Computed values

CaPbHfTiO₆ (I4̄) was studied in DFT (PBE) (remark: doubtful), where its mh* (harmonic average over directions) equals 1.505 m_e.
Within DFT (PBEsol), Se-site Bi in GeSb₂Se₂Te₂ (R3̄m) (1 out of 8) is found to have a ΔE_sub of 0.71 eV.
A sheet of alpha-SnO (P4/nmm) (1 layer) was studied in SevenNet-0 (machine-learned potential) (remark: doubtful: it includes the strain energy of another functional's geometry), where its formation energy per atom equals -1.31 eV/atom.
Within rev-vdW-DF2, ordered GeSb₂Se₁.₅Te₂.₅ (Cm) is found to have an atomic volume of 29.1 Å^3/atom.
Within DFT (PBE), PtCuAl₄ intermetallic (I422) (remark: doubtful) is found to have an average DOS within approximately ±0.2 eV of the Fermi level of 0.398 states/eV per atom.
K₂GeAs₂ (Ibam) was studied in HSE06@PBE, where its theoretical maximum gap around the Fermi energy equals 1.559 eV and its theoretical E_LUMO − E_HOMO equals 1.559 eV.
Li-site In in LiHg₃ intermetallic (P6₃/mmc) (1-in-6 doping, with +1.2% equibiaxial strain parallel to (0001)) was studied in PET-OMAD-S (machine-learned potential), where its ΔE_sub equals 1.10 eV.
Within DFT (PBEsol), the ordered In₀.₆Al₀.₂Ga₀.₂As (0 1 0) surface (Cm) (4.2 Å thick film) is found to have an E_vac − E_CBM of 3.64 eV.
Experimentally, Ir (phase not stated) has a work function of 5.4 eV (value at 0 K, vacuum thermionic emission). Within DFT (PBE), the hcp iridium (112̄0) surface (P6₃/mmc) (6.9 Å thick film) is found to have a work function φ of 4.93 eV.
Within DFT (PBE), a neutral missing Zr atom (site 1 of 2) in ordered Hf₀.₂₅Zr₀.₇₅O₂ (P4̄m2) (48-atom host supercell, chemical potentials taken from the elemental phases) is found to have a formation energy E_f of 15.90 eV.
A freestanding sheet of Bi₃SbTe₆ (Cm) (2-layer) was studied in GLLB-SC, where its theoretical minimum vertical band gap equals 0.917 eV.
Within PBE+D3(BJ), sodium silver chloride (Na₃Ag₂Cl₅) (Immm) is found to have a theoretical minimum vertical band gap of 2.138 eV.
Ga₁₀PN₅As₄ (Pm) was studied in PET-OMat-S (machine-learned potential), where its formation energy per atom equals -0.13 eV/atom.
B2 ruthenium monoaluminide (Pm3̄m) was studied in WC, where its average DOS within approximately ±0.2 eV of the Fermi level equals 0.773 states/eV per atom and its average band velocity magnitude at EF equals 5.691 10⁵ m/s.
A neutral B interstitial defect in α-TiAu (32 atoms per supercell) was studied in DFT (PBE), where its maximum atomic displacement in the host lattice equals 0.400 Å.
Within HSEsol, a (112̄0) slab of chromium platinum telluride (CrPtTe₂) (P3̄m1) (8.4 Å thick film) is found to have a theoretical band gap Eg of 0.00 eV.
A neutral O vacancy (next to 2 Hf) in Hf3ZrO8 (I-42m) (24-atom cell, from the pure elements) was studied in DFT (PBEsol) (remark: doubtful: it includes the strain energy of another functional's geometry), where its formation energy E_f equals 6.31 eV.
Within PBE+D3(BJ), a sheet of Sn3ZnO4 (Pmm2) (3 layers) is found to have a theoretical band gap Eg of 0.88 eV.
Within PET-OMat-S (machine-learned potential), a neutral missing Si atom in ordered Si₀.₅Sn₀.₃₇₅Ge₀.₁₂₅ (P4̄3m) (32-atom host supercell, chemical potentials taken from the elemental phases) is found to have a formation energy E_f of 1.56 eV.
ordered Ta₀.₅Nb₀.₅Te₂ (P6̄m2) was studied in PBE+D3(BJ) (remark: doubtful), where its average DOS within approximately ±0.4 eV of the Fermi level equals 0.771 states/eV per atom.
Hf2ZrS3 (R32) was studied in MACE-MPA-0 (machine-learned potential), where its bulk modulus B equals 169 GPa.
Within DFT (PBE), Ga₂AlPSb₂ (P3m1) is found to have an average DOS within approximately ±0.4 eV of the Fermi level of 0.062 states/eV per atom.
Within HSE03, GeHfSn₂Si₂N₈ (Pm) (remark: doubtful: it includes the strain energy of another functional's geometry) is found to have an E_mix (ref. GeSn₃Si₂N₈ and GeHf₃Si₂N₈, both Pm) of -7.542 meV atom⁻¹.
Within WC, the indium monobismuthide (1 0 0) surface (P4/nmm) (7.3 Å thick film) (remark: doubtful) is found to have an average DOS within approximately ±0.2 eV of the Fermi level of 0.508 states/eV per atom.